First-principles data

## ZnTe (F-43m), gap: G0W0, wavelength: 589, thickness: 100
r2SCAN with independent particles and G0W0's gap, where absorption reaches 1 per μm results
absorption onset (α = 1 μm⁻¹): 2.65 eV

## orthorhombic GeS (Pnma), gap: HSE06, wavelength: 589, thickness: 500
r2SCAN+rVV10 with independent particles and HSE06's gap, where absorption reaches 1 per μm results
remark: 0.68 eV above the gap
absorption onset (α = 1 μm⁻¹): 2.37 eV

## Ca$_{3}$Ga$_{2}$Si$_{3}$O$_{12}$ garnet
an independent-particle absorption spectrum (r2SCAN, shifted to HSE06's gap) results
remark: 0.60 eV above the gap
absorption onset (α = 1 μm⁻¹): 7.04 eV

## Ba$_{2}$Sc$_{2}$O$_{5}$ (Pbam, no. 55)
r2SCAN with independent particles and HSE06's gap, where absorption reaches 1 per μm results
remark: by direct transitions alone, 0.60 eV above the indirect gap
absorption onset (α = 1 μm⁻¹): 4.77 eV